Compound, Space group, Case, Theory, Length of lattice vector a [Å], Length of lattice vector c [Å], Density ρ [g cm⁻³], ⟨d_NN⟩ [Å], Shortest N–neighbor distance in the first coordination shell [Å], Maximum distance from N to its first-shell neighbors [Å]
tetragonal scandium gallium nitride (Sc5GaN6), P4/mmm, "biaxial ε_∥ = +2%, (001) plane", DFT-PBEsol, 3.209, 13.12, 4.651, 2.165, 2.111, 2.269